Q: What does RPBE give for a (001)-oriented α-PbO2-type GeO2 surface [No. 60] (t_film = 4.8 Å) (remark: doubtful: it includes the strain energy of another functional's geometry)?
A: The surface energy is 0.55 J/m2.

Task: estimate the PBE result for the (100) surface of MoP2 [C2/m] (7.4 Å film).
Answer: surface energy 1.47 J/m2

Task: estimate the PBEsol result for a (001)-oriented Ni3Sn4 surface [No. 12] (t_film = 5.0 Å).
Answer: surface energy 1.02 J/m2

Task: estimate the RPBE result for a (0001)-oriented Mn3Ir surface [No. 194] (t_film = 8.0 Å) (remark: doubtful).
Answer: surface energy 2.41 J/m2

Q: What does PET-OMat-S (machine-learned potential) give for a (11-20)-oriented Mo3Ru3Co surface [No. 160] (t_film = 4.0 Å)?
A: The surface energy is 2.39 J/m2.

Task: estimate the PBE result for a (100)-oriented Mn2AlAs surface [No. 4] (t_film = 4.7 Å).
Answer: surface energy 1.27 J/m2

Task: estimate the SevenNet-l3i5 (machine-learned potential) result for a (110)-oriented RuCoAl2 surface [No. 123] (t_film = 4.1 Å).
Answer: surface energy 2.15 J/m2

Q: What does PBEsol give for a (110)-oriented B2 ScAg surface [No. 221] (t_film = 7.3 Å) (remark: doubtful: it includes the strain energy of another functional's geometry)?
A: The surface energy is 1.32 J/m2.